First-principles data

PET-OMat-S (machine-learned potential) gives MoGaO4 (space group Cmmm) (remark: doubtful: it relaxed to a cell whose proportions differ from the given one's by over 8%) a bulk modulus B of 199 GPa.
PET-OMAD-S (machine-learned potential) gives Ca2ZnAl (space group Cmcm) a bulk modulus B of 39 GPa.
PET-OMat-S (machine-learned potential) gives GeLiPdY (space group F-43m) a bulk modulus B of 88 GPa.
PET-OMat-S+D3(BJ) (machine-learned potential) gives CaCs2O2 (space group P-3m1) a bulk modulus B of 23 GPa.
GGA-PBEsol gives Cd3Ga4Mg4Zn (space group P-43m) a bulk modulus B of 48 GPa.
HSE gives AsIn3S2 (space group Immm) a bulk modulus B of 65 GPa.
Stillinger-Weber (force field) predicts that CdHgSTe (space group Pmm2) has a bulk modulus B of 49 GPa.
GGA-PBEsol gives AlFeHfRu (space group F-43m) a bulk modulus B of 195 GPa.